First-principles data

With DFT (r2SCAN), we obtain for Si at the Σ11 (113)[1-10] symmetric tilt grain boundary in fcc Al (one solute atom per 0.93 nm²) (remark: this method missed its lab check) a segregation energy from a substitutional site in bulk Al (negative if bound) (most stable site) of -0.16 eV.

Calculations on Mg at the Al(111)/TiN(111) coincidence interface with Ti-terminated TiN (most compressed Al site, solute density 1/0.90 nm⁻², coincidence cell 13:12, twist 16.1°, ε(TiN) = -1.7%, -1.7%) with DFT (r2SCAN) (remark: not checked against measurements; an idealized interface, with no sites tried inside the TiN) yield a segregation energy from a substitutional site in bulk Al (negative if bound) of -0.03 eV.

Calculations on Sn at the coincidence interface of Al(111) with Al2-terminated α-Al2O3(0001) (solute coverage 1 atom per 0.83 nm², 3:1 coincidence cell, 30° rotation, Al₂O₃ strained 2.8% and 2.8%) with DFT (PBEsol) (remark: not checked against measurements; an idealized interface, with no sites tried inside the Al2O3; the interface's composition is only metastable) yield a segregation energy from a substitutional site in bulk Al (negative if bound) (most stable site) of -0.23 eV.